First-principles data

PET-OMAD-S (machine-learned potential) run on Al6RhIr5 (Cmmm), neutral N interstitial, pure-element reservoirs, 36-atom supercell (remark: doubtful) finished: energy of formation = 3.16 eV